DFT results

Q: What does DFT-r2SCAN give for KWO2F3 in Imma, #74?
A: The principal component of the electric field gradient at the potassium site is 2.29 ×10²¹ V/m², the asymmetry parameter η of the K EFG tensor is 0.80, the magnitude of CQ(K) is 3.34 MHz, the highest K NQR frequency is 1.84 MHz, the principal component of the electric field gradient at the tungsten site is -16.6 ×10²¹ V/m² and the asymmetry parameter η of the W EFG tensor is 0.03.